Calculated properties

Q: What does hybrid DFT (HSE06) give for Br on Se's site in 2H-WSe2 (P63/mmc) (remark: a further charge may be stable; this method missed its lab check)?
A: The highest stable charge state is 1 e and the lowest stable charge state q is 0.00 e.

Task: estimate the hybrid DFT (HSE06) result for Ti on Zn's site in ZnTe (F-43m) (remark: this method missed its lab check).
Answer: highest stable charge state 1 e and lowest stable charge state q 0.00 e

Task: estimate the DD-RSH-CAM result for Ge on As's site in In3AlAs4 (P-43m) (an ordered alloy) (remark: this method missed its lab check).
Answer: highest stable charge state 0.00 e and lowest stable charge state q -1 e

Task: estimate the hybrid DFT (HSE06) result for Bi at the Si position (Bi_{Si}) in ordered Ge0.25Si0.75 (P-4m2) (an ordered alloy, on the 2g site with 2 Si + 2 Ge neighbours at a mean 2.38 Å) (remark: a further charge may be stable; this method missed its lab check).
Answer: highest stable charge state 1 e and lowest stable charge state q 0.00 e

Task: estimate the r2SCAN+rVV10 with HSE06 band edges result for Ge at the S position (Ge_{S}) in tungstenite (WS2) (P6_3/mmc).
Answer: highest stable charge state 0.00 e and lowest stable charge state q -2 e

Task: estimate the r2SCAN with HSE06 band edges result for Sb at the Y position (Sb_{Y}) in Al3 N4 Y1 (Cm) (an ordered alloy) (remark: a further charge may be stable).
Answer: highest stable charge state 2 e and lowest stable charge state q 0.00 e

Q: What does r2SCAN with HSE06 band edges give for an interstitial Ti atom (Ti_{i}) in 3C-SiC (remark: a lower state may be missing)?
A: The highest stable charge state is 4 e and the lowest stable charge state q is 0.00 e.

Task: estimate the r2SCAN with HSE06 band edges result for Mg at the Ga position (Mg_{Ga}) in 3C-GaP (remark: this method missed its lab check).
Answer: highest stable charge state 0.00 e and lowest stable charge state q -1 e

Task: estimate the DD-RSH-CAM result for Si at the O position (Si_{O}) in Y3Al5O12 garnet (remark: a further charge may be stable).
Answer: highest stable charge state 6 e and lowest stable charge state q -2 e

Q: What does r2SCAN with HSE06 band edges give for an interstitial Ti atom (Ti_{i}) in N5 Ta3 (Cmcm) (remark: a lower state may be missing; a further charge may be stable)?
A: The highest stable charge state is 4 e and the lowest stable charge state q is 0.00 e.

Task: estimate the DD-RSH-CAM result for Mg at the Ti position (Mg_{Ti}) in rutile TiO2 (P4_2/mnm) (remark: a further charge may be stable).
Answer: highest stable charge state 0.00 e and lowest stable charge state q -2 e

Task: estimate the r2SCAN with HSE06 band edges result for Be at the Zr position (Be_{Zr}) in ferroelectric orthorhombic ZrO2 (remark: a further charge may be stable).
Answer: highest stable charge state 0.00 e and lowest stable charge state q -2 e